Ge3Si3C2 (Pmm2), at 4.5 GPa
functional: N12
electronic DOS in a window of about ±0.2 eV centered on the Fermi energy: 0.067 states/eV per atom

NbPd2 (No. 71), -2% (100) biaxial strain
functional: HSE
computed band gap: 0.00 eV

CdSiF6 (No. 148)
functional: PET-MAD-S 1.6+D3(BJ) (machine-learned potential)
minimum optical phonon frequency ω_min at the Γ point (imaginary modes negative): 126.2 cm^-1

Na2YBiTe4 (No. 10), +2% (100) biaxial strain, out-of-plane dimension fixed
functional: mTASK
computed band gap: 2.35 eV

Cd3In (No. 221)
functional: PET-OMAD-S (machine-learned potential)
volume per atom: 22.0 Å^3/atom

ScInGa2N4 (No. 82)
functional: RPA@r2SCAN
E_form: -0.70 eV atom⁻¹

SrSnTe2 (Cm)
functional: r²SCAN
CBM effective mass: 0.38 m_0

TeSe2 (C2/m)
functional: HSE06+D3(BJ)
computed band gap: 0.45 eV

Bi4Al3GaO12 (No. 2)
functional: GGA-PBEsol
minimum optical phonon frequency ω_min at the Γ point (imaginary modes negative): 49.13 cm^-1
average ε∞: 6.729
orientationally averaged refractive index in the long-wavelength limit: 2.594

MgScCuAg3 (No. 160)
functional: HSE
E_form: -0.12 eV atom⁻¹

NiGaAs (No. 216)
functional: r²SCAN
E_form: -0.28 eV atom⁻¹

beta1-Ni3Si, [110], [001] shear strain component = +2.25%
functional: HSE
remark: without LO-TO splitting
top zone-centre optical mode: 340 cm^-1